Computed values

## amorphous SiO2 with 1.4 free OH per nm², one impact of a neutral 50 eV Ar atom, incident along the normal, aimed at a point 0.1 Å from the highest Si atom, on a line that passes 1.28 Å from O at the top and 1.96 Å from H 0.1 Å above the top, slab at 0 K
r2SCAN molecular dynamics results
remark: one trajectory, not a mean; a learned potential made the glass
closest approach of the projectile to any H atom: 2.19 Å
closest approach of the projectile to any O atom: 1.71 Å
closest approach of the projectile to any Si atom: 1.39 Å
greatest recoil energy of any of the slab's O atoms: 13.67 eV
greatest recoil energy of any of the slab's Si atoms: 13.65 eV
greatest recoil energy of any of the slab's H atoms: 0.85 eV